With LDA, we obtain for a sheet of WSSe (two layers, parallel, S over W) (remark: doubtful) a valence band maximum below the vacuum level of 4.63 eV. Calculations on tetragonal Pt3As [I4/mmm] with PET-OMat-S (machine-learned potential) yield a maximum phonon frequency at Γ (simulation cell) of 174.3 1/cm. Calculations on monoclinic TiTaWVC2 [Pm] (superlattice period 2 + 2) with PBE yield a volume of 12.6 Å³ per atom. Calculations on monoclinic ordered Hf0.5Zr0.5TaSe4 [P2/m] with rev-vdW-DF2 yield a calculated energy band gap of 0.00 eV. Calculations on monoclinic LaScNb2O8 [Cm] with PBEsol yield a volume of 13.3 Å³ per atom. With PBE, we obtain for orthorhombic ordered PtGe0.5Si0.5 [Pmn21] a calculated energy band gap of 0.00 eV. Calculations on a 2D form of ZnAl2S4 (bilayer, 180° twist, S on top of S) with r2SCAN (remark: doubtful) yield a workfunction of 3.02 eV. With PBE, we obtain for tetragonal CaLa [P4/mmm] (superlattice period 1 + 1) an electronic density of states near the Fermi level (within about 0.4 eV) of 1.708 states/eV per atom. Calculations on trigonal AlInGa4P6 [P3m1] (superlattice period 1 + 1) with PBEsol yield a volume of 21.0 Å³ per atom. Calculations on tetragonal TiSnO4 [P-421m] (superlattice period 2 + 2) with rigid-ion Morse (force field) yield a volume of 11.2 Å³ per atom. With PBE+D3, we obtain for a 2D form of CdCl2 a calculated minimum direct energy gap of 3.895 eV. Calculations on hexagonal ordered Hf0.5Zr0.5WN2 [P-6m2] (superlattice period 2 + 2) with MACE-MPA-0 (machine-learned potential) yield a volume of 11.0 Å³ per atom.